Calculated properties

Compound	Symmetry	Case	Functional	Remark	Result
tantalum trialuminide	I4/mmm	paired Al and Ta vacancies, D0₂₂ phase	DFT-PBEsol	not checked against measurements	complex binding energy for Al vacancy and Ta vacancy (positive if bound) 0.10 eV
t-HfO2 (100) slab in vacuum (P42/nmc, 8 cation layers)	-	indexed in a 3.6 × 3.6 × 5.2 Å basis, double-sided HCl adsorption, 3 per side per 37 Å² cell	one-shot HSE06 on r2SCAN+rVV10 orbitals and geometries	not checked against measurements; rough, as the bare film leaves this phase	average adsorption energy E_ads per HCl molecule, referenced to the clean slab (negative if favourable) -1.089 eV
m-ZrO2 (010) slab in vacuum (P21/c, 6 cation layers)	-	biaxially strained by +3%, no adsorbates	r2SCAN on r2SCAN+rVV10 geometries	not checked against measurements	surface energy σ (mean of both faces, relative to the equally strained crystal) 1.7 J/m2; energy with respect to strain-free monoclinic bulk (P21/c) 534.0 meV per cation; energy of the equally strained parent crystal relative to the unstrained bulk monoclinic (P21/c) phase 34.2 meV per cation; magnitude of the vacuum-level offset between the two faces 0.00 eV
bare CoSi2(111), ending in a Si-Co-Si trilayer	-	Cl atom (bonded to Si and Co of the surface) of reacted Si2Cl6 (split into Cl5Si2 (on Co) and Cl (on Co and Si)), coverage 0.91 per nm²	PBEsol ΔSCF on r2SCAN+rVV10 geometries	its lab check passed, but had no case like this; other products may be lower	BE(Cl 2p3/2) relative to the Fermi edge with single-line experimental calibration 198.83 eV
the gas-phase dissociation FeH2(CO) → FeH2 + CO	-	-	CCSD(T)//ωB97X-D3(BJ)	not checked against measurements; a ground state's spin is unsure	BDE at 0 K 0.40 eV
gas-phase reaction W(NMe2)6 → WH(NMe2)5 + MeN=CH2	-	-	PBE0-D3(BJ)	not checked against measurements	enthalpy of activation at 298 K (one step) 247.9 kJ/mol; ΔS‡ (298 K, 1 bar), one step 17 J/(mol K)
single As-for-Ni substitution 3.3 Å under the mixed Ni–Si termination of NiSi(010)	-	axis convention b < a < c	r2SCAN+rVV10 on rescaled rev-vdW-DF2 geometries	the same calculation in rev-vdW-DF2 missed its lab check on pure metals	incorporation energy of As in place of Ni (As supplied by gaseous AsH3 minus 3/2 H2, removed atom added to the ferromagnetic Ni crystal) 3.00 eV; ΔE_seg (this site minus the equivalent site at 5.0 Å depth) -0.16 eV
SiO2 (amorphous, free surface OH: 1.4 nm⁻²)	-	etch step (*O)3Si(OH) + HF(g) → (*O)2SiF(OH) + *OH (HF breaking the Si-O back bond), surface Si with pre-reaction bonds to O of 1.62, 1.64, 1.64 and 1.66 Å, of which the 1.64 Å one breaks, lateral cell area 1.45 nm²	RPBE//r2SCAN+rVV10	r2SCAN+rVV10 missed its lab check on barriers; one patch of a glass that a learned potential made; one site of one small amorphous model; the surface is metastable, as it has a lower form	ΔE_TS vs. isolated reactants 1.10 eV; ΔE‡_rev 0.80 eV
wurtzite ZnO doped with Mg (50% of all cation sites), with the dopants filling adjacent c-planes in sequence	-	Zn24Mg24O48 supercell, cell shape and volume relaxed to zero stress	DFT (LDA)	the same calculation in r2SCAN+rVV10 missed its lab check	in-plane optical dielectric constant (perpendicular to c) 3.80; ε_zz^∞ (z ∥ c) 3.70
bixbyite In2O3	Ia-3	Sn on In's site next to a vacancy of In, charge -1, spin 1/2, on the In site with 6 O at a mean 2.18 Å and the In site with 6 O at a mean 2.19 Å, about C1 symmetry, nucleus: In with 6 O at 2.11 to 2.24 Å, 2.23 Å from the atom with the most spin	DFT-HSE06	this charge is never the stable one; the isotropic part lacks core polarization	smallest-magnitude principal value of the ¹¹⁵In hyperfine tensor -142 MHz; intermediate-magnitude principal value of the ¹¹⁵In hyperfine tensor -143 MHz; ¹¹⁵In HFC tensor principal value of greatest magnitude -144 MHz
the reaction MoHCp(CO)* → MoH(Cp)* + CO* on Mo(110)	-	-	harmonic transition-state theory on rev-vdW-DF2	this method missed its lab check on barriers; only an estimate, as no saddle converged; further bonds break past the saddle	log10 of the rate constant of the forward reaction in s⁻¹ at 200 °C 3.4; log10 of the rate constant of the forward reaction in s⁻¹ at 300 °C 5.2; log10 of the rate constant of the forward reaction in s⁻¹ at 400 °C 6.4; common logarithm of the rate constant of the back reaction in s⁻¹ per site, at 300 °C and unit coverages 9.3
gas-phase dissociative ionization e⁻ + PH2(OiPr) → PH2⁺ + OiPr + 2 e⁻	-	-	ωB97M-V//ωB97X-D3(BJ)	not checked against measurements	thermochemical threshold at 0 K 13.11 eV